Simulation summary

We ran r²SCAN+rVV10 on the reaction B-O + HBr → B-Br + H-O of one molecule with one B-O bond in BPSG dielectric containing three boron and two phosphorus atoms per 14 silicon atoms (represented by Si₂₈B₆P₄O₇₅) (at the bond with the most stable TS found) (remark: barely checked against measurements; the glass is a bond-switching model; probably about 0.2 eV too low, to judge by coupled cluster on molecules; the attacked bond doesn't fully break) and found that its ΔE‡ relative to the molecule's lowest minimum beside the bond is 1.06 eV.

We ran r²SCAN on one carbon atom introduced into the amorphous Ta₅₀Si₂₀N₃₀ structure (in one cell, at the highest saddle of the easiest endless path, with nearby atoms Ta 1.98, Si 1.99, Ta 2.05, Ta 2.23 Å away, without zero-point energy) (remark: not checked against measurements; for H in metallic glasses such barriers are mostly above the measured ones; a learned potential made the glass) and found that its Ea,perm per atom (diamond reference) is 2.00 eV and its diffusion activation energy is 2.65 eV.

When an extra Ti atom in amorphous Ta40W35Si25 (relaxed from the largest voids, mean over sites) is calculated with r²SCAN (remark: a learned potential made the glass), the Bader charge of Ti at rest is 0.97 e, the atoms-in-molecules (AIM) volume of Ti at its stable site is 10.2 Å3, the magnetic moment of Ti at rest is 0 μB and the equilibrium distance between Ti and the closest atom is 2.44 angstrom.

When α-Ga2O3 (R-3c) with Sn on 6.25% of the Ga sites (2.6×10²¹ cm⁻³) (periodic array of neutral dopants, at the undoped r2SCAN lattice, no spin-orbit coupling) is calculated with HSE06 on r²SCAN geometries (remark: not checked against measurements), the Fermi energy measured from the bottom of the conduction band in the dopant-free host with as many added electrons and a uniform neutralizing background is 1.926 eV.

We ran PBEsol on HSE06 geometries on Os on Ga's site in β-Ga2O3 (C2/m) (charge +2, spin 3/2, on the Ga site with 6 O at a mean 2.00 Å, about Cs symmetry, nucleus: Ga with 4 O at 1.81 to 1.93 Å, 3.47 Å from the atom with the most spin, mean of 2 alike) and found that its ⁶⁹Ga quadrupole coupling constant is 28.0 MHz and its atomic spin population (Voronoi partitioning) is 0.005 electrons.

When dissolved Nb in TiC (Fm-3m) (rich limits set by the pure elements or spontaneous vacancies, ignoring other compounds) is calculated with RPBE on r²SCAN geometries (remark: not checked against measurements), the activation energy for interstitial diffusion at equilibrium under Ti-rich conditions, referenced to the most stable site is 11.33 eV and the activation energy for interstitial diffusion at equilibrium under C-rich conditions, referenced to the most stable site is 11.83 eV.

When Al on Y's site in cubic Y2O3 (Ia-3) (charge +2, spin 1, on the Y site with 6 O at a mean 2.28 Å, about C2 symmetry, nucleus: O with 3 Y at 2.24 to 2.34 Å, with the most spin, mean of 2 alike) is calculated with r²SCAN on HSE06 geometries (remark: in a test radical the isotropic part was over 25% off the all-electron value), the ¹⁷O isotropic hyperfine coupling constant is -41.4 MHz and the anisotropic ¹⁷O hyperfine coupling constant b (A∥ = a + 2b) is -53.8 MHz.

When the Sr–Y complex (Sr_La–Y_La) in A-type lanthanum oxide (charge 0, spin 1/2, about C1 symmetry, nucleus: La with 7 O at 2.36 to 2.73 Å, 2.66 Å from the atom with the most spin) is calculated with r²SCAN on HSE06 geometries (remark: a lower, rearranged state exists; the isotropic part lacks core polarization), the ¹³⁹La Fermi contact hyperfine coupling is -14.5 MHz and the b(¹³⁹La) (A∥ = a_iso + 2b) is -1.00 MHz.

When Br migration by the interstitial mechanism in NiSi (Pnma) (at rest Br takes a site of Si and pushes that atom out, in the fastest direction, along [010], under 1 bar of Br2, as if the solution stayed dilute and no compound formed) is calculated with PBEsol + harmonic transition-state theory on rescaled r²SCAN geometries and vibrations (remark: not checked against measurements; the small cell strains the interstitial, raising its energy; the small cell strains the saddle, raising its energy; one saddle of the network is mostly a move of host atoms, with an assumed prefactor; reaching this path from the most stable site may cost more), the log10 permeability in atoms/(m·s) at 100 °C is -80.4, the log10 permeability in atoms/(m·s) at 400 °C is -36.8 and the log10 permeability in atoms/(m·s) at 800 °C is -16.6.

We ran RPBE//rev-vdW-DF2 on CH₂CHCCH₂ on O-precovered Rh(211) (5.6 O/nm²) (supercell area of 1.07 nm²) (remark: the same calculation in rev-vdW-DF2 missed its lab check on clean surfaces; the layer rearranges into a higher form than its reference, and a lower one may exist; the search may have missed a lower arrangement of the layer) and found that its ΔEf [CH₄(g)/H₂(g) reference] is 5.30 eV and its adsorption energy relative to that on the clean surface (positive = destabilized) is 0.64 eV.

When Zr on Al's site next to Zr on Al's site in α-Al2O3 (R-3c) (charge -1, spin 1/2, about Ci symmetry, nucleus: Zr with 6 O at 2.07 to 2.23 Å, part of the defect and with the most spin, mean of 2 alike) is calculated with HSE06, the atomic spin population (Voronoi partitioning) is 0.334 electrons, the Ns↑ − Ns↓ in the atom's PAW sphere is 0.024 electrons, the site-projected net spin of p character (PAW sphere) is 0.001 electrons, the integrated d spin density inside the atomic PAW sphere is 0.230 electrons and the f-orbital spin population in the atom's PAW sphere is 0.002 electrons.

We ran PBEsol on HSE06 geometries on an O vacancy (charge 0; 2.6 Å into the amorphous Al2O3 from the interface; nearest its centre are Al at 1.5 Å, Al at 1.7 Å and O at 2.2 Å) in a stack of amorphous Al₂O₃/amorphous SiO₂ heterostructure (remark: atoms' shifts narrowly missed their lab check; one small model of the interface) and found that its defect-induced initial-state O 1s core-level shift for one atom 2.8 Å from the defect center is -0.22 eV, its defect-induced initial-state O 1s binding-energy shift for one atom 2.9 Å from the defect center (lower-valued of 2 site types at that distance) is -0.26 eV, its defect-induced ΔEB(O 1s) (initial state, one atom 2.9 Å from the defect center, higher of 2 distinct values there) is -0.13 eV, its defect-induced initial-state O 1s core-level shift for one atom 3.0 Å from the defect center is -0.23 eV, its defect-induced initial-state Al 2p core-level shift for one atom 3.2 Å from the defect center is 0.17 eV and its defect-induced initial-state O 1s core-level shift for one atom 3.2 Å from the defect center is 0.30 eV.